clean Si(001)-2×1, band of the symmetric Ge-H stretch of GeH2 bonded to Ge (one mode per cell) at the reacting site after the step Ge2H6(g) → Ge2H5* + H* (at neighbouring atoms of two dimers in one row (bare Si and bare Si)), 2.4 nm² cell | rev-vdW-DF2 (remark: the product may have lower forms) | harmonic wavenumber: 2052 cm-1
amorphous oxide of In and Ga in the atomic ratio 1:1, O atom (bonded to 3 Ga; 3.55 Å from the defect) at interstitial H (charge -1; as a hydroxyl; nearest metals In at 2.6 Å, In at 2.7 Å, Ga at 2.8 Å, In at 2.8 Å and In at 3.0 Å) | LAK on r²SCAN geometries (remark: such values missed their lab check; a learned potential made the glass; the structure isn't a minimum in HSE06; metals trap two of the electrons, and in HSE06 such forms are almost never as stable as charge +1; includes a lasting rearrangement of the glass) | ¹⁷O C_Q: 5.96 MHz
the aqueous conversion of [Co(H3SiO4)(OH)(H2O)4] (octahedral, quartet, ligand bound by 1 O, protonated at O ×3) to [Co(H3SiO4)(OH)(H2O)3] (trigonal bipyramidal, quartet, ligand bound by 1 O, protonated at O ×3), balanced by liquid water; ligand, in any protonation state: silicate | ωB97M-V/SMD//B3LYP-D4 with no outer waters (remark: not checked against measurements) | Gibbs energy change under standard-state conditions at 25 °C: 4.1 kJ/mol
non-crystalline Si2N2O, reaction Si-N + H2 → Si-H + H-N of one molecule with one Si-N bond, at one 1.73 Å bond picked as typical, with the attacked Si bonded to 1 O and 3 N, and the leaving N to 3 Si at angles of 86° and 119° to the bond | transition-state theory on r²SCAN+rVV10 (remark: not checked against measurements; a learned potential made the glass; other bonds change too; the highest of 3 saddles; rough, as the saddle's unstable mode wasn't resolved; the attacked bond doesn't fully break; no tunnelling or back reaction) | decadic logarithm of the kinetic prefactor in s⁻¹ with the zero-point vibrational term at 900 °C: 11.8
methylated silica glass (SiCOH) with equal numbers of methyl groups and Si atoms (simulation cell Si22C22O33H66), reaction Si-O + H2O → Si-OH + H-O of one molecule with one Si-O bond, at one 1.65 Å bond picked for a low transition state and for a low product, with the attacked Si bonded to 3 O and 1 C, and the leaving O to 2 Si at an angle of 128° to the bond | r²SCAN+rVV10 (remark: not checked against measurements; the glass is a bond-switching model) | initial-state energy (molecule next to the bond) referenced to the free gas and the bare glass: -0.45 eV
dissociation of adsorbed cyclo[CH2CH2CH2CH2CHCH] into cyclo[CH2CH2CH2CHCHCH]* and H* on Mo(111) | optB88-vdW//rev-vdW-DF2 (remark: the same calculation in rev-vdW-DF2 missed its lab check) | activation energy (Ea) relative to the adsorbed reactant state: 0.31 eV | apparent activation energy relative to the gas-phase reactant: -1.21 eV
low quartz (silicon(IV) oxide), Al_Si-Mg_Si complex, charge -1 | r2SCAN meta-GGA | Bader effective charge of an individual O atom at a distance of 1.1 Å from the defect center: -0.80 e | Bader effective charge of an individual O atom at a distance of 2.1 Å from the defect center: -0.88 e | Bader effective charge of an individual O atom at a distance of 2.2 Å from the defect center: -1.62 e | average Bader charge of 2 O atoms 2.4 Å from the defect center: -1.60 e | Bader effective charge of an individual O atom at a distance of 3.0 Å from the defect center: -1.61 e | Bader effective charge of an individual O atom at a distance of 3.1 Å from the defect center: -1.59 e
gas-phase reaction Al(dmap)I2 → Al(CH3)I2 + CH3N(CH3)CH2CHO, dmap: 1-dimethylamino-2-propoxide | r²SCAN+rVV10//PBE0-D3(BJ) (remark: the same calculation in ωB97M-V missed its lab check on main-group barriers; the saddle lies below the separated products) | activation enthalpy of an individual reaction step at 298 K: 265.7 kJ/mol
near-interface oxygen vacancy in a-HfO2/a-In3GaZn2O8, 2.9 Å into the amorphous In3GaZn2O8 from interface 1, at a site bonded to 2 Ga + 2 In | TASK (remark: one site in one model; includes a wider rearrangement of the stack; not converged with the cell's size; a charge may be bound only by the small cell; a lower structure may be missing; the same calculation in HSE06 missed its lab check) | U_eff (q = +1): -0.87 eV
amorphous InGaZnO4 (a-InGaZnO4), In atom (with a share of the trapped electrons; neighbours O at 2.09, 2.20 and 2.22 Å; nearest metal Zn at 2.91 Å; 3.87 Å from the defect) at interstitial H (charge -1; as a hydroxyl; nearest metals Zn at 2.3 Å, Ga at 2.5 Å, Zn at 2.8 Å, Ga at 2.9 Å and Ga at 3.2 Å) | HSE06 ΔSCF on r²SCAN geometries (remark: not checked against measurements; a learned potential made the glass; it may ionize in a larger cell; metals trap two of the electrons, and in HSE06 such forms are almost never as stable as charge +1; includes a lasting rearrangement of the glass; without the cell's charged background, about 0.2 eV higher per unit of positive charge) | In 3d BE shift vs. mean In BE of the defect-free film: -0.89 eV
TiF4(ads) + AlH3(ads) → AlH3F(ads) + TiF3(ads) on Al-terminated γ-TiAl(110) | harmonic transition-state theory on optB88-vdW//rev-vdW-DF2 (remark: the same calculation in rev-vdW-DF2 missed its lab check on barriers; a bond is so stretched that an adsorbate may be little more than its pieces) | 300 °C reverse rate constant per site at unit coverages, log10(k/s⁻¹): 8.6
bare W(110) surface, HfCl4 adsorbed on a full inhibitor layer of thiophene (bound by thiophene → C4H4S*; 2.7 per nm²), less one molecule per cell,, 1.48 nm² cell | r²SCAN+rVV10 (remark: not checked against measurements) | adsorption energy for molecular (undissociated) adsorption, negative if favorable: -2.65 eV